Simulation summary

crystal & symmetry & case & theory & remark & defect formation enthalpy ΔH$_{f}$ [eV] \\
\hline
trigonal Hf$_{3}$SSe$_{4}$Te & P3m1, #156 & neutral selenium vacancy defect (Vac$_\text{Se}$) (site 2 of 4), 36-atom cell, from the pure elements & PBE+D3(BJ) & - & 3.96 \\
trigonal GeBiSb$_{3}$Se$_{7}$ & P3m1, #156 & neutral antisite selenium on the antimony sublattice (Se$_\text{Sb}$) (site 3 of 3), 36-atom cell, from the pure elements & r2SCAN+rVV10 & - & 1.56 \\
zinc-blende HfC & - & neutral hafnium self-interstitial (Hf$_\text{i}$), 32-atom cell, Hf-rich & MACE-MPA-0 (machine-learned potential) & - & 0.69 \\
hexagonal Ge$_{5}$Si & P6$_{3}$mc, #186 & neutral antisite germanium on the silicon sublattice (Ge$_\text{Si}$), 48-atom cell, Ge-rich & DFT (PBE) & - & 0.18 \\
alpha-VSO$_{5}$ & P4/n, #85 & neutral oxygen vacancy defect (Va$_\text{O}$) (1-fold site), 28-atom cell, from the pure elements & DFT-LDA & doubtful: it includes the strain energy of another functional's geometry & 3.54 \\
tetragonal ordered Hf$_{0.5}$Zr$_{0.5}$SiO$_{4}$ & I$\bar{4}$m2, #119 & neutral oxygen vacancy defect (Vac$_\text{O}$) (site 1 of 2), 36-atom cell, from the pure elements & r2SCAN+rVV10 & doubtful: it includes the strain energy of another functional's geometry & 6.44 \\
CoNiCu & P3m1 & neutral Co-on-Ni antisite, 27-atom cell, from the pure elements & MACE-MPA-0 (machine-learned potential) & - & 0.00 \\
orthorhombic ordered AgNaCl$_{1.5}$Br$_{0.5}$ & Pmm2, #25 & neutral antisite chlorine on the bromine sublattice (Cl$_\text{Br}$), under +2.4% of biaxial strain in the (001) plane (on the ordered crystal's own axes), 32-atom cell, from the pure elements & PET-MAD-S 1.6 (machine-learned potential) & - & -0.31 \\
rhombohedral PdZn & R$\bar{3}$m, #166 & neutral zinc vacancy defect (Vac$_\text{Zn}$), 32-atom cell, Pd-rich & DFT (PBE) & doubtful: it includes the strain energy of another functional's geometry & 0.39 \\
Ta2W2S7Se & P3m1 & neutral Se-on-S antisite (site 7 of 7), 36-atom cell, from the pure elements & MACE-MPA-0 (machine-learned potential) & doubtful: it includes the strain energy of another functional's geometry & 0.39 \\
trigonal AgCuAl & P3m1, #156 & neutral antisite silver on the copper sublattice (Ag$_\text{Cu}$), 27-atom cell, from the pure elements & DFT (PBEsol) & - & 0.03 \\
rhombohedral HfZrCN & R3m, #160 & neutral nitrogen vacancy defect (Vac$_\text{N}$), 28-atom cell, from the pure elements & DFT (PBE) & doubtful: it includes the strain energy of another functional's geometry & 2.98 \\